DFT results

C₁₄H₁₅NO₂S in P1̄, No. 2 by r2SCAN+rVV10 -> hole effective mass at 3° from [110] 4.4 m_e, hole effective mass mh* normal to the (001) plane 21 m_e
CsTc(SO₄)₂ in P3̄, No. 147 by r²SCAN -> mh* (ab plane) 9.4 m_e
Li₅Co₂MnO₈ in P1, No. 1 by r2SCAN+U -> hole effective mass at 10° from the a axis 6.4 m_e, hole mass 10° off the c-axis 11 m_e, hole mass 2° off the (010) normal 23 m_e
K₂Cd₂TeO₆ in C2/m, No. 12 by r²SCAN -> effective hole mass parallel to b 5.3 m_e, hole effective mass at 6° from the a axis 7.1 m_e, hole effective mass at 6° from the normal to the ab plane 39 m_e
Ca₂O(OH)₂ in P3̄m1, No. 164 by r2SCAN+rVV10 -> mh* (ab plane) 2.1 m_e, effective hole mass along the crystallographic c axis 25 m_e
Y₂NiGeO₆ in P2₁/c, No. 14 by r2SCAN+U -> hole effective mass at 4° from the normal to the ab plane 1.7 m_e, effective hole mass parallel to b 4.7 m_e, hole effective mass at 4° from the a axis 5.5 m_e
SrLaCrO₄ in I4mm, No. 107 by r2SCAN+U -> mh* (ab plane) 2.7 m_e
BaLa₇Mg₅Nb₃O₂₄ in Cm, No. 8 by r²SCAN -> effective hole mass parallel to b 0.81 m_e, hole mass 2° off the c-axis 13 m_e, hole effective mass at 2° from the normal to the bc plane 44 m_e
Cs₂GdScS₄ in P3̄m1, No. 164 by r2SCAN+rVV10 -> mh* (ab plane) 1.9 m_e, effective hole mass along the crystallographic c axis 2.3 m_e
Dy₃BeCrS₇ in P6₃, No. 173 by r²SCAN -> mh* (ab plane) 1.2 m_e, effective hole mass along the crystallographic c axis 0.73 m_e
GeVO₄ in I4̄, No. 82 by r2SCAN+U -> mh* (ab plane) 2.5 m_e, effective hole mass along the crystallographic c axis 29 m_e
SrAs4 in P41212 by r2SCAN+rVV10 -> mh* (ab plane) 1.7 m_e, effective hole mass along the crystallographic c axis 2.4 m_e
KLiSnF4 in P21/m by r²SCAN -> effective hole mass parallel to b 0.82 m_e, hole effective mass at 5° from the a axis 2.8 m_e, hole effective mass at 5° from the normal to the ab plane 29 m_e
MgPaPuO₆ in P3̄1c, No. 163 by r²SCAN -> mh* (ab plane) 5.0 m_e, effective hole mass along the crystallographic c axis 3.8 m_e
LiMg₂NpO₆ in R3, No. 146 by r²SCAN -> mh* (ab plane) 2.8 m_e, effective hole mass along the crystallographic c axis 2.4 m_e
AgCrSnS4 in Imma by r²SCAN -> effective hole mass along the crystallographic c axis 0.91 m_e, hole effective mass along the a axis 1.4 m_e, effective hole mass parallel to b 2.1 m_e